Calculated properties

WFe5 (space group P4/mmm, No. 123) by DFT-r2SCAN -> CIELAB lightness L* 79, CIELAB a* 1, b* value 3, CIE 1976 a,b chroma 3
Zr2RhPt5 (space group Pbam, No. 55) by DFT-r2SCAN -> CIELAB lightness L* 79, CIELAB a* 0.00, b* value -4, CIE 1976 a,b chroma 4
Ba2PtIn6 (space group P-3m1, No. 164) by DFT-r2SCAN -> CIELAB lightness L* 83, CIELAB a* -2, b* value 6, CIE 1976 a,b chroma 6
Sc2GaGe (space group P21/m, No. 11) by DFT-r2SCAN -> CIELAB lightness L* 73, CIELAB a* -5, b* value 1, CIE 1976 a,b chroma 5
BaMgAg2 (space group R3m, No. 160) by DFT-r2SCAN -> CIELAB lightness L* 85, CIELAB a* 2, b* value 4, CIE 1976 a,b chroma 4
Th6AsP2S3 (space group C2/m, No. 12) by DFT-r2SCAN -> CIELAB lightness L* 74, CIELAB a* 7, b* value 47, CIE 1976 a,b chroma 48
V2CrRh (space group P4/mmm, No. 123) by DFT-r2SCAN -> CIELAB lightness L* 80, CIELAB a* 1, b* value -1, CIE 1976 a,b chroma 2
Sc2RuAl (space group P4/mmm) by DFT-r2SCAN -> CIELAB lightness L* 77, CIELAB a* 0.00, b* value 1, CIE 1976 a,b chroma 1